Calculated properties

| crystal | space group | functional | magnetic moment [μB per atom] |
|---|---|---|---|
| Hf-Au-Be compound HfAuBe | P6_3/mmc, #194 | r2SCAN | 0.00 |
| potassium copper antimonide (K5CuSb2) | P6_3/mmc, #194 | r2SCAN+rVV10 | 0.00 |
| yttrium titanium oxide (Y2Ti3O9) | Cc, #9 | r2SCAN | 0.00 |
| SrPtSi | P213 | r2SCAN | 0.00 |
| sodium cadmium zinc fluoride (Na2CdZnF6) | R-3, #148 | r2SCAN | 0.00 |
| c-boron nitride | - | r2SCAN+D4 | 0.00 |
| copper gallium iodide (CuGaI4) | I-4, #82 | r2SCAN+rVV10 | 0.00 |
| BaYCuS3 | Cmcm | r2SCAN+rVV10 | 0.00 |
| magnesium indium nitride (Mg3In2N4) | C2, #5 | r2SCAN | 0.00 |
| silver bismuth cadmium fluoride (AgBiCdF6) | P-6, #174 | r2SCAN+rVV10 | 0.00 |
| cesium yttrium copper bromide (Cs2YCuBr6) | Fm-3m, #225 | r2SCAN | 0.00 |
| lanthanum aluminum silicide (LaAlSi) | P6_3/mmc, #194 | r2SCAN | 0.00 |
| cesium lead niobium oxide (CsPb2Nb3O10) | P4/mmm, #123 | r2SCAN | 0.00 |
| thallium tin telluride (Tl2Sn2Te3) | R-3m, #166 | optB86b-vdW | 0.00 |
| Mg-Hg-Sn compound Mg3Hg2Sn | Pmma, #51 | PBEsol | 0.00 |
| LuSeBr | Pmmn | r2SCAN+D4 | 0.00 |